At the HSE06 level, a substitutional gallium impurity at the zinc site in zinc oxide (remark: a further charge may be stable; this method missed its lab check) shows a highest stable charge q of 1 e and a lowest stable net charge of 0.00 e. According to r2SCAN+rVV10 with HSE06 band edges, interstitial C in GeAsSe (space group Pnna) (remark: a lower state may be missing; a further charge may be stable) has a highest stable charge q of 1 e and a lowest stable net charge of -2 e. According to HSE06, a ruthenium interstitial defect in 2H-molybdenum diselenide (space group P6_3/mmc, #194) (remark: a lower state may be missing; this method missed its lab check) has a highest stable charge q of 2 e. At the HSE06 level, As on Ga's site in β-Ga2O3 (space group C2/m) (on the 4i site with 6 O neighbours at a mean 2.00 Å) (remark: a further charge may be stable) shows a highest stable charge q of 2 e and a lowest stable net charge of 0.00 e.